Computed values

According to DFT-PBEsol, tetragonal CsRbPb2I6 [P4/mmm, no. 123] (P = 1.5 GPa) has a lattice constant a of 6.105 Å, a lattice constant c of 12.21 Å, a density of 5.086 g/cm³, a mean distance to the nearest neighbour of 3.301 Å, a shortest distance from Rb to its first shell of neighbours of 4.271 Å and a longest distance from Rb to its first shell of neighbours of 4.317 Å.